First-principles data

[WC] CsAlSe2 [C2/c]: hole eff. mass (directional harmonic avg.) = 1.525 mₑ
[r2SCAN+rVV10] Pt2NiSi4 [R-3m], (11-20) surface, 9.4 Å film: work function Φ = 5.02 eV
[TM] orthorhombic Ba₂WO₅ [No. 62], vanadium replacing W, 1 in every 4 substituted: total magnetic moment per cell = 1 μB, maximum local spin moment = 0.238 μB
[HSE] Ti6PtIn [Pm-3]: mean density of states in a window of roughly ±0.4 eV centred on EF = 0.640 states/eV per atom
[HSE] RbFeGaF6 [P312], neutral O interstitial, 27-atom cell: calculated largest gap near EF = 2.504 eV, calculated energy gap between occupied and unoccupied states = 0.017 eV, total magnetic moment per cell = 14 μB, maximum local spin moment = 4.005 μB
[GGA-PBEsol] SrMg2Au4Al [R-3m]: volume per atom = 20.2 Å³/atom
[HSE] trigonal Ni₃Cu₂Al [No. 147], neutral H in an interstitial position (Hᵢ), cell size N_atoms = 36: mean density of states in a window of roughly ±0.4 eV centred on EF = 0.383 states/eV per atom
[HSE] rhombohedral MgCoO₃ [No. 148], (101̄1) surface, 8.1 Å thick: ionization energy = 6.39 eV
[GAM] HfZrCGe [P-6m2], Nb substituting for Zr, 1 in 8: mean density of states in a window of roughly ±0.4 eV centred on EF = 0.319 states/eV per atom
[HSE] monoclinic K₃GeSe₃ [No. 12], neutral F in an interstitial position (Fᵢ), cell size N_atoms = 28: calculated largest gap near EF = 1.803 eV, calculated energy gap between occupied and unoccupied states = 0.855 eV, total magnetic moment per cell = 1 μB, maximum local spin moment = 0.296 μB
[HSE] tetragonal TaAuAg [No. 129], (110) surface, 6.0 Å thick: work function Φ = 4.47 eV
[r²SCAN] Hf9In2Al [P4/mmm], neutral H interstitial, 24-atom cell: maximum atomic displacement in the host lattice = 0.015 angstrom